PET-OMat-S (machine-learned potential) gives ordered Sc2Hf0.5Ti0.5In3 [I4/mmm, no. 139] (+0.75% biaxial strain in the (001) plane) a ΔE vs. the undeformed cell of 0.705 meV per atom and an average of the two in-plane principal stresses (tension taken as positive) of 0.571 GPa.